a free-standing (100) film of 2 cation layers cut from non-polar orthorhombic (Pbcn) Hf0.5Zr0.5O2, indexed on a 4.9 × 5.7 × 5.2 Å cell, Hf and Zr in alternate planes, bare; r2SCAN+rVV10 (remark: not checked against measurements; the film left that phase as it relaxed, and what it became depends on the search); surface excess stress per side of the slab, parallel to the 5.21 Å cell axis (negative if compressive): 0.63 N/m; surface excess stress per side of the slab, at right angles to the 5.21 Å cell axis (negative if compressive): 2.66 N/m; magnitude of the shear component of the excess stress per face along the 5.21 Å axis: 5.14 N/m